Crystal	Symmetry	Case	Method	Mean nearest-neighbour (NN) distance of tantalum for a coordination number of 12 [Å]
TaTiCo₂Pt₂Al₂	Pmm2	superlattice period 1 + 1	DFT (r2SCAN)	2.734